Compound	Space group	Method	Shear modulus [GPa]	Young's modulus [GPa]
CdSiSb2	I-42d	r2SCAN+rVV10	26	67